DFT results

* ZrSb (P213): DFT-r2SCAN plasma energy 3.8 eV, root mean square Fermi speed 0.54 ×10⁶ m/s, coupling weighted logarithmic mean phonon energy 16 meV, coupling weighted root mean square phonon energy 18 meV, lambda times mean square phonon energy 95 meV², phonon energy below which half of lambda lies 17 meV